GGA-PBE predicts that Mg3Pd2AuH3 (Pmmm) has a volume of 12.6 Å³ per atom.